compound	space group	method	energy of formation [eV/atom]	measured
rock-salt ZrC	Fm-3m	r2SCAN	-1.07	formation enthalpy = -207.1 kJ/mol (298 K)